First-principles data

We ran r²SCAN with spin–orbit coupling on holes in the valence band of Sr₂MgTeO₆ (space group #12) and found that its Seebeck coefficient (1e+18 cm⁻³ doping, 600 K) is 796 uV/K, its Seebeck coefficient (1e+19 cm⁻³ doping, 600 K) is 598 uV/K, its Seebeck coefficient (1e+20 cm⁻³ doping, 600 K) is 400 uV/K and its Seebeck coefficient (1e+21 cm⁻³ doping, 600 K) is 207 uV/K.